DFT results

ScGaN2 in P3m1, (11-20) surface, 10.2 Å film by PET-OMAD-S (machine-learned potential) => E_surf 1.39 J/m^2
α-Bi2O3, (0 1 0) surface, 16.2 Å film by PBE+D4 => calculated E_g 2.10 eV; vs measured: bulk Bi2O3 (α, monoclinic, P21/c): band gap 2.8 eV
Cu2O in Pn-3m, N substituting for O, 1 in 8 by revPBE (remark: doubtful: it includes the strain energy of another functional's geometry) => energy of substitution 2.48 eV
zinc-blende CdS in F-43m, neutral H interstitial, 32-atom cell, S-rich by GGA-PBE (remark: doubtful: it includes the strain energy of another functional's geometry) => defect formation energy 2.01 eV
ordered AlAs0.5Sb0.5 in P3m1, No. 156, neutral Sb-on-Al antisite (SbAl) (next to 1 As and 3 Sb), 36-atom cell, from the pure elements by SevenNet-l3i5 (machine-learned potential) => defect formation energy 1.41 eV
CaHLiO4Si in P21, No. 4 by MACE-MPA-0+D3(BJ) (machine-learned potential) => V/N 10.8 Å³/atom
GeSb2Te4 in R3m, No. 160, freestanding sheet, 1 layer by PET-OMat-S (machine-learned potential) (remark: doubtful: it includes the strain energy of another functional's geometry) => formation energy from the elements -0.10 eV per atom
beta-N4Sn3 by GGA-PBEsol => formation energy from the elements 0.19 eV per atom
ZrSiC2 in R3m, (11-20) surface, 6.6 Å film by PET-OMAD-S (machine-learned potential) => E_surf 1.41 J/m^2
CrHV in Cm, No. 8, (0 1 0) surface, 5.8 Å film by LDA (remark: doubtful) => density of states within about 0.2 eV of the Fermi energy 0.649 states/eV per atom
SrAl4 in I4/mmm, (100) surface, 6.6 Å film by GGA-PBEsol => E_surf 0.95 J/m^2
AgCo2Cu in P4mm, No. 99, (1 1 0) surface, 5.7 Å film by MACE-MPA-0 (machine-learned potential) => E_surf 1.50 J/m^2